crystal; case; theory; remark; segregation energy from the film's middle (negative if favorable) [eV per Sn]
free-standing β-Ga2O3 (100) slab (C2/m phase) with 6 cation layers; indexed on a 12.2 × 3.0 × 5.8 Å cell, 2×1 cell, bare, doped with 1 Sn for Ga and 1 N for O per 35 Å² cell, dopants in the outermost cation layer; LDA on r2SCAN+rVV10 geometries; the same calculation in r2SCAN+rVV10 missed its lab check; 0.024